Simulation summary

Q: What does ωB97M-V/SMD//B3LYP-D4 give for the hydrolysis of the Si–C bond of Si(OH)3-CH3 (a low-k organosilicate cluster model) in aqueous solution (direct path (no adduct), 1 extra explicit water, pure water) (remark: this method missed its lab check)?
A: The reactant-complex free energy at 25 °C, referenced to the free reactants is 13.7 kJ/mol, the Gibbs energy of the transition state relative to the separated reactants (Si-O forming, Si-C breaking and H transfer, 25 °C) is 206.4 kJ/mol and the ΔG_PC relative to isolated reactants (T = 25 °C) is -72.6 kJ/mol.

Task: estimate the PBE0-D3(BJ)/SMD//B3LYP-D4 result for cleavage of the Si–O bond of a SiF2-O unit in the ring cluster SiF2O(SiH2O)3 (modelling SiO2) by H3PO4 in aqueous solution (3 extra explicit H2O, [etchant] = 1 M, associative pathway) (remark: this method missed its lab check).
Answer: reactant-complex free energy at 25 °C, referenced to the free reactants 20.3 kJ/mol, first transition-state free energy referenced to the reactants at infinite separation (silicon–oxygen bond formation, 25 °C) 25.9 kJ/mol, Gibbs free energy of the first intermediate (adduct) relative to the separated reactants at 25 °C 19.2 kJ/mol, Gibbs free energy change from the separated reactants to the second intermediate, an adduct, at 25 °C 52.0 kJ/mol, G_rel of the 3rd TS (Si-O bond-breaking step, T = 25 °C, zero at isolated reactants) 59.5 kJ/mol and ΔG_PC relative to isolated reactants (T = 25 °C) 28.6 kJ/mol

Q: What does PBE0-D3(BJ)/SMD//B3LYP-D4 give for the aqueous reaction Si(OH)3-OH + H3PO4 (Si-O bond cleavage) (A-type (associative) path, +1 explicit H2O, 1 M etchant) (remark: this method missed its lab check)?
A: The reactant-complex free energy at 25 °C, referenced to the free reactants is 2.9 kJ/mol, the Gibbs free energy of the first intermediate (adduct) relative to the separated reactants at 25 °C is 48.9 kJ/mol, the free energy of the hydrogen-transfer transition state TS2 with respect to the isolated reactants at 25 °C is 51.4 kJ/mol, the Gibbs free energy change from the separated reactants to the second intermediate, an adduct, at 25 °C is 32.8 kJ/mol, the G_rel of the 3rd TS (Si-O bond-breaking step, T = 25 °C, zero at isolated reactants) is 37.3 kJ/mol and the ΔG_PC relative to isolated reactants (T = 25 °C) is 4.6 kJ/mol.

Task: estimate the r²SCAN-D4/SMD//B3LYP-D4 result for the aqueous cleavage of the Al-N bond of Al(OH)2(H2O)-NH2 (a cluster model of AlN) by H3PO4 (3 further explicit waters, etchant at 1 mol/L, a path on which the metal first binds the new group) (remark: this method missed its lab check; includes the metal's uptake of water; the metal may hold too few waters).
Answer: reactant-complex free energy at 25 °C, referenced to the free reactants -26.9 kJ/mol, first transition-state free energy referenced to the reactants at infinite separation (aluminum–oxygen bond formation, 25 °C) 3.9 kJ/mol, ΔG(INT) relative to isolated reactants (bond unbroken, new metal-bound group other than H₂O, T = 25 °C) -49.7 kJ/mol, Gibbs energy of the Al–N cleavage/H-transfer transition state TS2 at 25 °C relative to the reactants at infinite separation -8.4 kJ/mol and ΔG_PC relative to isolated reactants (T = 25 °C) -53.5 kJ/mol

Q: What does LC-ωPBE-D3(BJ)/SMD//B3LYP-D4 give for the aqueous cleavage of the Ge-Ge bond of GeH3-GeH3 (a cluster model of germanium) by HF2⁻ with NH4⁺ (with 3 extra waters treated explicitly, 1 mol L⁻¹ preassembled etchant, direct pathway involving no adduct) (remark: this method missed its lab check)?
A: The reactant-complex free energy at 25 °C, referenced to the free reactants is 30.4 kJ/mol, the Gibbs energy of the transition state relative to the separated reactants (Ge-F forming, Ge-Ge breaking and H transfer, 25 °C) is 157.8 kJ/mol and the ΔG_PC relative to isolated reactants (T = 25 °C) is 31.6 kJ/mol.

Q: What does LC-ωPBE-D3(BJ)/SMD//B3LYP-D4 give for Sc–N bond cleavage in ScF2(H2O)-NHSc(OH)2(H2O) (a cluster model of ScN) by OH⁻ in aqueous solution (1 M etchant, +3 explicit H2O, hydrolytic cleavage) (remark: this method missed its lab check; includes the metal's uptake of water; the metal may hold too few waters; forms with a further bridge, which can be much lower, were left out)?
A: The reactant-complex free energy at 25 °C, referenced to the free reactants is -90.5 kJ/mol, the relative free energy of the transition state with respect to the separated reactants, Sc-N scission and H transfer at 25 °C is -43.9 kJ/mol and the ΔG_PC relative to isolated reactants (T = 25 °C) is -149.8 kJ/mol.

Q: What does LC-ωPBE-D3(BJ)/SMD//B3LYP-D4 give for the aqueous oxidation of the Si-Si bond of SiH(OSiH3)2-SiH3 (a cluster model of silicon's native oxide) by ClO⁻ (multistep oxidation in 1 M etchant with 3 extra explicit solvent waters) (remark: this method missed its lab check)?
A: The reactant-complex free energy at 25 °C, referenced to the free reactants is 37.7 kJ/mol, the first transition-state free energy referenced to the reactants at infinite separation (silicon–oxygen bond formation, 25 °C) is 41.2 kJ/mol, the ΔG_IM relative to the sum of the isolated reactants (adduct intermediate, T = 25 °C) is 28.8 kJ/mol, the Gibbs energy of the second transition state relative to the separated reactants (Si-O forms, Si-Si breaks and O-Cl breaks, 25 °C) is 54.9 kJ/mol and the ΔG_PC relative to isolated reactants (T = 25 °C) is -483.2 kJ/mol.

Q: What does ωB97M-V/C-PCM//B3LYP-D4 give for the aqueous cleavage of the Ge-Si bond of GeH2(SiH3)-SiH3 (a cluster model of SiGe) by HF (2 further explicit waters, etchant at 1 mol/L, direct path with no adduct) (remark: this method missed its lab check)?
A: The reactant-complex free energy at 25 °C, referenced to the free reactants is 40.7 kJ/mol, the Gibbs energy at 25 °C of the activated complex (formation of Ge–F, rupture of Ge–Si, 3 hydrogen transfers) taking the separated reactants as zero is 210.2 kJ/mol and the ΔG_PC relative to isolated reactants (T = 25 °C) is 19.4 kJ/mol.

Q: What does ωB97M-V/SMD//B3LYP-D4 give for oxidative attack by peroxyacetic acid on the Si–H bond of SiH(OH)2-H in aqueous medium (multistep oxidation in 1 M etchant with 3 extra explicit solvent waters) (remark: this method missed its lab check)?
A: The reactant-complex free energy at 25 °C, referenced to the free reactants is 16.1 kJ/mol, the Gibbs free energy of the first transition state (Si-O bond formation and 3 H transfers) relative to the separated reactants at 25 °C is 70.8 kJ/mol, the Gibbs free energy of the first intermediate (adduct) relative to the separated reactants at 25 °C is 37.4 kJ/mol, the Gibbs free energy change from the separated reactants to the second intermediate, an adduct, at 25 °C is 63.4 kJ/mol, the Gibbs energy of the third transition state relative to the separated reactants (H-O forms, Si-H breaks and O-O breaks, 25 °C) is 99.5 kJ/mol and the ΔG_PC relative to isolated reactants (T = 25 °C) is -440.3 kJ/mol.

Q: What does ωB97M-V/SMD//B3LYP-D4 give for W–O bond cleavage in WO2(OH)-OWO2OH (a cluster model of WO3) by H2PO4⁻ in aqueous solution (3 added explicit waters, c(etchant) = 1 mol/L, via initial addition of the new group to the metal) (remark: this method missed its lab check; includes the metal's uptake of water; the metal may hold too few waters; forms with a further bridge, which can be much lower, were left out)?
A: The reactant-complex free energy at 25 °C, referenced to the free reactants is -54.4 kJ/mol, the first transition-state free energy referenced to the reactants at infinite separation (tungsten–oxygen bond formation, 25 °C) is -44.7 kJ/mol, the G(first intermediate) − G(separated reactants) at 25 °C (intermediate with the bond intact and a new non-water group on the metal) is -70.5 kJ/mol, the relative free energy of TS2 at 25 °C (W-O bond formation, separated reactants taken as zero) is -53.4 kJ/mol, the ΔG(separated reactants → Int2) at 25 °C, with the bond still intact and a new ligand other than water on the metal is -72.0 kJ/mol and the G_rel of the 3rd TS (W-O bond-breaking step, T = 25 °C, zero at isolated reactants) is -35.4 kJ/mol.

Task: estimate the ωB97M-V/C-PCM//B3LYP-D4 result for aqueous acid attack by H3O⁺ on cluster-modeled SiO2 (Si(OSiH3)F2-OSiH3) with hydrolytic Si-O bond rupture (4 extra explicit H2O, [etchant] = 1 M, associative pathway) (remark: this method missed its lab check; probably too high, as the hydronium must stay beside the bond).
Answer: reactant-complex free energy at 25 °C, referenced to the free reactants 35.7 kJ/mol, first transition-state free energy referenced to the reactants at infinite separation (silicon–oxygen bond formation, 25 °C) 72.5 kJ/mol, Gibbs free energy of the first intermediate (adduct) relative to the separated reactants at 25 °C 67.0 kJ/mol, relative Gibbs energy of TS2 (2 H transfers, 25 °C, separated reactants = 0) 78.7 kJ/mol, Gibbs free energy change from the separated reactants to the second intermediate, an adduct, at 25 °C 67.6 kJ/mol and G_rel of the 3rd TS (Si-O bond-breaking step, T = 25 °C, zero at isolated reactants) 70.1 kJ/mol

Task: estimate the ωB97M-V/SMD//B3LYP-D4 result for Si–O bond cleavage in Si(OSiH3)(OH)2-OH (a cluster model of SiO2) by H2PO4⁻ in aqueous solution (3 extra explicit H2O, [etchant] = 1 M, associative pathway) (remark: this method missed its lab check).
Answer: reactant-complex free energy at 25 °C, referenced to the free reactants 7.3 kJ/mol, first transition-state free energy referenced to the reactants at infinite separation (silicon–oxygen bond formation, 25 °C) 38.5 kJ/mol, Gibbs free energy of the first intermediate (adduct) relative to the separated reactants at 25 °C 32.9 kJ/mol, free energy of the hydrogen-transfer transition state TS2 with respect to the isolated reactants at 25 °C 47.0 kJ/mol, Gibbs free energy change from the separated reactants to the second intermediate, an adduct, at 25 °C 42.8 kJ/mol and G_rel of the 3rd TS (Si-O bond-breaking step, T = 25 °C, zero at isolated reactants) 46.5 kJ/mol